{"formula": "clean TiN(100)", "case": "inhibitor layer of benzoic acid (bound by PhCOOH → C7H5O2* + ½ H2), 1.78 nm² periodic slab model", "xc": "optB88-vdW//r²SCAN+rVV10", "remark": "r2SCAN+rVV10 missed its lab check on layers' densities and losses; its electronic state is in doubt", "reaction energy per added molecule (from 0 to 0.6 per nm²) [eV]": -2.50}